With r²SCAN, we obtain for Li₂CdSiSe₂STe (Cm, #8) a ΔHf of -0.92 eV/atom.
Calculations on PdCuAsO (P4/nmm, #129) with OFR2 yield a ΔHf of -0.33 eV/atom.
Calculations on TiRhCu (C2/c, #15) with rev-vdW-DF2 (remark: doubtful: it includes the strain energy of another functional's geometry) yield a ΔHf of -0.48 eV/atom.
With HSE, we obtain for Ca2HfSe4 (I4/mmm) a ΔHf of -1.61 eV/atom.
Calculations on ZnY3N (Pm-3m) with DFT-LDA yield a ΔHf of -0.97 eV/atom.
Calculations on NaLi2Se2S7 (Imm2) with HSE yield a ΔHf of -0.40 eV/atom.
With r²SCAN, we obtain for CaHg₄S₃Te₂ (R3m, #160) a ΔHf of -0.43 eV/atom.
With GGA-PBEsol, we obtain for AgCuZnSnSe₄ (I4̄, #82) a ΔHf of -0.34 eV/atom.